Within r²SCAN, a (01-1)-oriented surface of Au1 Bi12 O28 Ta3 [P1, no. 1] is found to have an E_surf of 0.59 J m⁻².

The (110) surface of CeHfO4 [I41/a] was studied in r²SCAN, where its E_surf equals 1.20 J m⁻².

A (0001)-oriented surface of K4 La10 Te11 [P-3m1, no. 164] was studied in r2SCAN+rVV10, where its E_surf equals 0.15 J m⁻².

A (103)-oriented surface of Be1 Ga2 N4 Si1 [I-4, no. 82] was studied in r²SCAN (remark: may be polar), where its E_surf equals 2.92 J m⁻².

Within r²SCAN, the (21-31) surface of PaMnRu2 [R-3m] is found to have an E_surf of 1.58 J m⁻².

The (310) surface of HfTi2Au6 [Immm] was studied in r²SCAN, where its E_surf equals 1.32 J m⁻².

The (101) surface of Zr5Pt2In4 [Cmmm] was studied in r²SCAN, where its E_surf equals 1.36 J m⁻².

A (112)-oriented surface of Al2 Nb1 Ti1 [I4/mmm, no. 139] was studied in PBEsol, where its E_surf equals 1.98 J m⁻².

A (100)-oriented surface of O3 Sr1 Tc1 [Pnma, no. 62] was studied in r²SCAN, where its E_surf equals 1.56 J m⁻².

The (0001) surface of rhombohedral Sb2Te3 [R-3m] was studied in r2SCAN+rVV10, where its E_surf equals 0.16 J m⁻².

A (211)-oriented surface of Ge2 Nb1 Zr2 [P4/mbm, no. 127] was studied in r²SCAN, where its E_surf equals 1.92 J m⁻².

The (001) surface of LaRhO3 [Pnma] was studied in r²SCAN, where its E_surf equals 1.54 J m⁻².

Within r²SCAN, the (111) surface of Ca2RhH6 [Fm-3m] is found to have an E_surf of 0.60 J m⁻².

The (331) surface of HfZrRu2 [Fm-3m] was studied in r²SCAN, where its E_surf equals 2.57 J m⁻².

A (211)-oriented surface of Ga1 Tc2 V1 [Fm-3m, no. 225] was studied in r2SCAN+rVV10, where its E_surf equals 2.95 J m⁻².

A (001)-oriented surface of As1 Br2 La8 Lu1 S8 Sb1 Sc7 Se12 [P1, no. 1] was studied in r²SCAN, where its E_surf equals 0.68 J m⁻².

A (100)-oriented surface of Hf2 La1 N10 Ta2 Y3 [Pm, no. 6] was studied in PBEsol, where its E_surf equals 1.67 J m⁻².

Within r2SCAN+rVV10, a (10-1)-oriented surface of strontium calcium orthosilicate [P2₁/c, no. 14] is found to have an E_surf of 1.10 J m⁻².

Within r²SCAN, a (111)-oriented surface of zinc aluminum selenide [Fd-3m, no. 227] is found to have an E_surf of 0.39 J m⁻².

Within r²SCAN, a (20-1)-oriented surface of Ca3 Ge2 Li4 N6 [C2/m, no. 12] is found to have an E_surf of 0.75 J m⁻².

A (02-21)-oriented surface of Ag1 C32 Co8 Li7 O32 [R3m, no. 160] (spin-paired calculation) was studied in r²SCAN (remark: perhaps lowered by a distortion), where its E_surf equals 0.23 J m⁻².

A (10-1)-oriented surface of Ca1 O6 Sr2 W1 [P2₁/c, no. 14] was studied in r²SCAN, where its E_surf equals 1.20 J m⁻².

A (11-20)-oriented surface of Hf2 Y1 [P6/mmm, no. 191] was studied in r²SCAN, where its E_surf equals 1.70 J m⁻².

Within r²SCAN, a (311)-oriented surface of Ag3 Ta1 Te4 [P-43m, no. 215] (remark: may be polar) is found to have an E_surf of 0.42 J m⁻².

Within r²SCAN, the (30-31) surface of NiIr2O6 [P321] is found to have an E_surf of 1.81 J m⁻².

A (310)-oriented surface of Cd1 In4 S4 Se4 Zn1 [F-43m, no. 216] was studied in r²SCAN, where its E_surf equals 0.51 J m⁻².

Within r2SCAN+rVV10, a (011)-oriented surface of In12 P1 Sn10 Te23 Y2 [Imm2, no. 44] is found to have an E_surf of 0.39 J m⁻².

A (001)-oriented surface of As1 Cu11 [P4/mmm, no. 123] was studied in r²SCAN, where its E_surf equals 1.00 J m⁻².

Within r2SCAN+rVV10, a (01-12)-oriented surface of B6 C1 P6 Si1 [R3m, no. 160] (remark: may be polar) is found to have an E_surf of 2.47 J m⁻².

The (110) surface of Cd3BeTe4 [Pmn21] was studied in r2SCAN+rVV10, where its E_surf equals 0.38 J m⁻².

Within r²SCAN, a (105)-oriented surface of Ca1 In7 Pt2 [I4/mmm, no. 139] is found to have an E_surf of 0.77 J m⁻².

The (10-11) surface of La5Th3Ge6 [R3] was studied in r²SCAN, where its E_surf equals 1.10 J m⁻².